Crystal	Case	Theory	Remark	N 1s core-electron binding energy (CEBE) from the adsorbate-free substrate's vacuum level on a scale anchored to one measured line [eV]
α-cristobalite SiO2(101) with 4.9 single silanols per nm²	N atom (in C4H15HfN2O3Si; bonded to 2 C and Si) of the adsorbed product of the step Hf-O-H* + SiH(NMe2)3 → Hf-O-SiH(NMe2)2* + HNMe2 (earlier: HfCl4 binds at O-H and loses Cl as HCl, then H2O replaces the grafted group's Cl with OH, releasing HCl (three times)), coverage 0.61 per nm²	PBEsol ΔSCF on r2SCAN+rVV10 geometries	its lab check passed, but had no case like this; the product may have lower forms	404.42